Within r²SCAN+rVV10, Sc3Ge6SbTe12 (P-1) is found to have a calculated band gap of 0.78 eV. Within HSE06, Gd4Hf3O12 (R3, no. 146) is found to have a calculated smallest valence-to-conduction band separation at the same k-point of 5.50 eV and a calculated band-gap energy (incl. SOC) of 5.40 eV. Sr3Cd3Si4O14 (Cm, no. 8) was studied in HSE06, where its calculated smallest valence-to-conduction band separation at the same k-point equals 4.81 eV. Within r²SCANh, Mg2MnO4 (P4_122, no. 91) is found to have an atomic volume of 10.1 Å³ per atom. MnFe3N4 (P4mm, no. 99) was studied in r2SCAN, where its calculated density equals 6.32 g/cc, its cohesive energy (E_coh) equals 4.62 eV atom⁻¹ and its DOS(EF) equals 0.49 per eV per atom. Within r2SCAN, Th4C3N (R-3m) is found to have a net magnetic moment μ of 0.00 μB/atom. The (100) surface of Zr2CO (Fd-3m) (slab: large) was studied in RPBE, where its DFT (RPBE) adsorption energy for H* equals -0.25 eV. Within HSE06+D3, Cd4(OH)BrCl4F2 (R-3m, no. 166) is found to have a calculated band gap of 2.09 eV. ordered LuSb0.25As0.75 (Pm-3m, no. 221) was studied in r²SCAN+rVV10, where its formation energy equals -1.53 eV atom⁻¹. A (110)-oriented surface of TiAl2Ge (I-4m2, no. 119) was studied in LDA, where its surface formation energy equals 1.50 J/m². Ta12As9S8 (R3m) was studied in r2SCAN, where its formation energy equals -0.81 eV atom⁻¹. VO(AsO4) (P2_1/c, no. 14) was studied in r²SCAN+rVV10, where its compression modulus equals 37 GPa.